Computed values

Ta2V3Ni (R-3m) was studied in GGA-PBEsol (remark: without LO-TO splitting), where its ω_max(Γ) equals 369 1/cm.

Within GGA-PBEsol, RhPt₂Sn (P4/mmm, no. 123) (-1.2% uniaxial strain along [110]) (remark: without LO-TO splitting) is found to have an ω_max(Γ) of 207 1/cm.

HfZrO4 (Pc) was studied in r²SCAN, where its minimum first-shell coordination distance d_min of Zr equals 2.034 Å and its first-shell Zr bond distance (max.) equals 2.264 Å.

CdZn4S3Te2 (R3m) (+0.75% biaxial strain in the (11-20) plane) was studied in r²SCAN, where its energy relative to the unstrained structure equals 0.929 meV/atom and its mean in-plane normal stress in the tension-positive convention equals 0.814 GPa.

AgHg2ScSe4 (I-42m) was studied in CAM-B3LYP, where its computed smallest valence-to-conduction band gap at the same k-point equals 3.966 eV.

LaScIn₂O₆ (R3̄, no. 148) was studied in SevenNet-l3i5 (machine-learned potential), where its mean atomic volume equals 15.5 Å3/atom.

Within rMS-RPBEl, MgCdZn2S4 (I-42m) is found to have a harmonic average of the effective mass of holes over crystal directions of 0.489 m_0.

Within vdW-DF-cx, As2Te2Se (Immm) is found to have a mean atomic volume of 25.9 Å3/atom.

Within r²SCAN, TaPt5 (C2/m) (-3% biaxial strain in the (001) plane) (remark: without LO-TO splitting) is found to have an ω_max(Γ) of 194 1/cm.

Within LDA, B₄AsP₃ (P4̄3m, no. 215) is found to have a CBM effective mass of 0.39 m_0.

Within PET-OMat-S (machine-learned potential), VWAgPt (Pmmm, no. 47) is found to have a frequency of the lowest Γ-point optical mode (negative values denote imaginary frequencies) of 79.70 1/cm.

Sc2Co3Ir (R-3m) was studied in WC, where its density of states within about 0.2 eV of the Fermi energy equals 1.109 states/eV per atom.